(101) face of α-cristobalite (SiO2) bearing 4.9 single silanols (≡Si–OH) per square nanometre, reaction Sn-O-H* + SiCl4 → Sn-O-SiCl3* + HCl (next cycle's ligand exchange; following O-H* + SnCl4 → O-SnCl3* + HCl and then O-SnCl3* + H2O → O-SnCl2(OH)* + HCl and then O-SnCl2(OH)* + H2O → O-SnCl(OH)2* + HCl and then O-SnCl(OH)2* + H2O → O-Sn(OH)3* + HCl; the grafted Sn is bonded to one O and one OH of the surface), calculated in a cell of 1.63 square nanometers
functional: HSE06-D3(BJ)//r2SCAN+rVV10
remark: the starting surface has a lower form
calculated E_LUMO − E_HOMO of the thin slab before the step (surface states counted): 6.18 eV
top of the slab's occupied states referenced to vacuum before the step: -8.82 eV
lowest unoccupied energy level of the starting slab with respect to vacuum: -2.64 eV
calculated gap between the highest occupied and lowest unoccupied levels of the thin slab at the transition state (surface states included): 4.33 eV
calculated final-state band gap Eg of the thin slab (with surface states, without any gas-phase product): 5.94 eV
highest occupied level of the slab relative to the vacuum level after the reaction and removal of any gaseous product: -8.91 eV